Computed values

crystal	symmetry	functional	result
La2Zn2Al3	C2/m	r2SCAN	nearest neighbours (Zn–Al) 2.63 Å; nearest neighbours (Al–Al) 2.65 Å; nearest neighbours (La–Al) 3.18 Å
Tl4Pa3SbO12	Im-3m	r2SCAN	nearest neighbours (Sb–O) 2.04 Å; nearest neighbours (Pa–O) 2.15 Å; nearest neighbours (Tl–O) 3.04 Å
Co6ZnAs4	P-6m2	r2SCAN	nearest neighbours (Co–As) 2.26 Å; nearest neighbours (Zn–As) 2.76 Å
YFe2As2	I4/mmm	r2SCAN	nearest neighbours (Fe–As) 2.46 Å; nearest neighbours (Y–As) 3.06 Å
Na2AgPbCl8	P-1	r²SCAN+rVV10	nearest neighbours (Ag–Cl) 2.42 Å; nearest neighbours (Pb–Cl) 2.50 Å; nearest neighbours (Na–Cl) 2.68 Å
Ti4Mo2Al3C3	C2/c	r2SCAN	nearest neighbours (Mo–C) 2.07 Å; nearest neighbours (Ti–C) 2.10 Å; nearest neighbours (Mo–Al) 2.80 Å
AgB3O5	Pna21	r2SCAN	nearest neighbours (B–O) 1.35 Å; nearest neighbours (Ag–O) 2.31 Å
BaMg30CrO32	P4/mmm	r²SCAN+U	nearest neighbours (Mg–O) 1.89 Å; nearest neighbours (Cr–O) 2.09 Å; nearest neighbours (Ba–O) 2.38 Å
K4MnRu4(CO3)8·8H2O	P-1	r²SCAN+U+rVV10	nearest neighbours (H–O) 0.97 Å; nearest neighbours (C–O) 1.25 Å; nearest neighbours (Ru–O) 2.02 Å; nearest neighbours (Mn–O) 2.15 Å; nearest neighbours (K–O) 2.64 Å
ScHfTi2Sb2	I4mm	r2SCAN	nearest neighbours (Ti–Ti) 2.84 Å; nearest neighbours (Ti–Sb) 2.87 Å; nearest neighbours (Hf–Sb) 2.90 Å; nearest neighbours (Sc–Sb) 2.90 Å
Fe2PdAl2B2	Cmmm	r2SCAN	nearest neighbours (B–B) 1.75 Å; nearest neighbours (Fe–B) 2.15 Å; nearest neighbours (Al–B) 2.26 Å; nearest neighbours (Pd–Al) 2.62 Å
Tl3La2NpTe6	C2/m	r²SCAN+rVV10	nearest neighbours (Np–Te) 3.17 Å; nearest neighbours (La–Te) 3.22 Å; nearest neighbours (Tl–Te) 3.45 Å